crystal; space group; method; result
Mo3Ni3BP2; P-62m; r²SCAN; "ρ 8.57 g cm⁻³; cohesive energy Ec 5.29 eV per atom; N(EF) 0.73 per eV per atom"
Cs2FeCl4; Pnma; r²SCAN+rVV10; "ρ 3.42 g cm⁻³; energy above the lowest-energy combination of other phases 8 meV/atom; cohesive energy Ec 3.56 eV per atom"